HSE06 predicts that MoNbMnO₆ (P4₂nm) has a calculated band gap of 1.73 eV.

HSE06 predicts that Ti₃SBr₆Cl (P3m1) has a calculated band gap of 2.31 eV.

HSE06 gives UScSe₄ (P2/m) a calculated band gap of 1.58 eV.

HSE06 gives potassium yttrium double sulfate (R3̄) a calculated band gap of 7.69 eV.